DFT results

| crystal | case | functional | remark | C_Q (e²qQ/h) of ¹⁷O [MHz] |
|---|---|---|---|---|
| low-density non-crystalline InGaZnO<sub>4</sub> (mass density 5.53 g/cm³) | O atom (bonded to 1 In, 1 Ga and 1 Zn; 2.96 Å from the defect) at an O vacancy holding two H (charge 0; as two H on metals; the missing O was bonded to 2 In, 1 Ga and 1 Zn; nearest metals Ga at 1.7 Å, Zn at 2.1 Å, In at 2.5 Å, In at 2.8 Å and Ga at 2.9 Å) | HSE06 on r2SCAN geometries | such values missed their lab check; a learned potential made the glass | 5.95 |